Q: What does DFT (r2SCAN) give for Cu<sub>3</sub>TaSe<sub>2</sub>S<sub>2</sub> (Cmm2)?
A: The hole effective mass along a is 0.87 m_e, the effective mass of holes in the b direction is 0.91 m_e and the c-axis hole effective mass is 0.97 m_e.

Task: estimate the r2SCAN+U result for RbTlUBr6 (P-31c).
Answer: hole effective mass in the ab plane 4.5 m_e

Q: What does r2SCAN+rVV10 give for (H<sub>3</sub>O)NO<sub>3</sub> (nitric acid monohydrate) (Pna2<sub>1</sub>)?
A: The c-axis hole effective mass is 28 m_e.

Q: What does r2SCAN+rVV10 give for C24H14F12N4O8Rh2 (P-1)?
A: The hole mass m<sub>h</sub> at 2 degrees from [101] is 2.1 m_e and the hole mass m<sub>h</sub> at 21 degrees from [10−1] is 49 m_e.